DFT results

We ran ωB97X-D3(BJ) on gaseous MoClBr4⁻ (triplet, anion of: tetrabromochloromolybdenum) and found that its ZPE correction is 0.130 eV, its lowest harmonic wavenumber ν̃_min is 47 1/cm and its highest normal-mode frequency (harmonic) is 412 1/cm.
When gaseous InMe(OH)⁺ (singlet, cation of: hydroxo(methyl)indium) is calculated with ωB97X-D3(BJ), the ZPE correction is 1.339 eV, the lowest harmonic wavenumber ν̃_min is 105 1/cm and the highest normal-mode frequency (harmonic) is 3862 1/cm.
When gaseous MnBr(CO)3 (name: bromotricarbonylmanganese) is calculated with ωB97X-D3(BJ), the ZPE correction is 0.723 eV, the lowest harmonic wavenumber ν̃_min is 26 1/cm and the highest normal-mode frequency (harmonic) is 2189 1/cm.
When gaseous Mo(CO)3(CNMe)⁻ (doublet, anion of: tricarbonyl(methyl isocyanide)molybdenum) is calculated with ωB97X-D3(BJ), the ZPE correction is 1.933 eV.
We ran ωB97X-D3(BJ) on gaseous MnOCl2 (name: dichlorooxomanganese) and found that its ZPE correction is 0.146 eV.
When gaseous P(iPr)Cl2 (name: dichloro(isopropyl)phosphine) is calculated with ωB97X-D3(BJ), the ZPE correction is 2.688 eV.
We ran ωB97X-D3(BJ) on gaseous PH2(OMe) (name: methoxyphosphine) and found that its ZPE correction is 1.652 eV, its lowest harmonic wavenumber ν̃_min is 175 1/cm and its highest normal-mode frequency (harmonic) is 3149 1/cm.
We ran ωB97X-D3(BJ) on gaseous AlH(NHMe)⁺ (singlet, cation of: hydrido(methylamido)aluminium) and found that its ZPE correction is 1.665 eV, its lowest harmonic wavenumber ν̃_min is 166 1/cm and its highest normal-mode frequency (harmonic) is 3592 1/cm.
When gaseous BH3(AsH3) (name: (arsine)trihydridoboron) is calculated with ωB97X-D3(BJ), the ZPE correction is 1.486 eV, the lowest harmonic wavenumber ν̃_min is 185 1/cm and the highest normal-mode frequency (harmonic) is 2558 1/cm.
When gaseous MnI(CO)2⁺ (sextet, cation of: dicarbonyliodomanganese) is calculated with ωB97X-D3(BJ), the ZPE correction is 0.404 eV, the lowest harmonic wavenumber ν̃_min is 25 1/cm and the highest normal-mode frequency (harmonic) is 2350 1/cm.
When gaseous GeF2(OH) (name: difluoro(hydroxo)germanium) is calculated with ωB97X-D3(BJ), the ZPE correction is 0.483 eV, the lowest harmonic wavenumber ν̃_min is 158 1/cm and the highest normal-mode frequency (harmonic) is 3868 1/cm.
When gaseous Cu(OH)2 (name: dihydroxocopper) is calculated with ωB97X-D3(BJ), the ZPE correction is 0.708 eV, the lowest harmonic wavenumber ν̃_min is 104 1/cm and the highest normal-mode frequency (harmonic) is 3888 1/cm.